| compound | space group | system | method | volume [Å³/atom] |
|---|---|---|---|---|
| CoPt2Ni3 intermetallic | Cm | +2.4% biaxial strain in the (100) plane | DFT (PBEsol) | 12.4 |